Computed values

compound; symmetry; system; method; remark; result
interstitial carbon near the 4H-SiC(112̄0)/SiO₂ interface; -; defect bonded to 1 C and 2 Si at q = +2 and to 1 C and 2 Si at q = -2, located in amorphous SiO₂ 0.9 Å from interface 1; TASK; "one site in one model; includes a wider rearrangement of the stack; its depth differs with its charge; the same calculation in HSE06 missed its lab check"; disproportionation energy U_eff for 2 D^q → D^(q+1) + D^(q−1), q = +1 0.35 eV
TaAs; I41md; free-standing 0.8 nm diameter [110] nanowire, 14 atoms per repeat, as Ta7As7; RPBE on rescaled r²SCAN geometries; "this method missed its lab check on elements' work functions; partly reconstructed from the ideal cut"; electron work function 4.37 eV